Calculated properties

FeAl₆ (space group Cmcm, no. 63), (111) face, top layer Al, then Al and Al; r²SCAN; isotropic part of the surface stress tensor (positive for tension) 2.3 N/m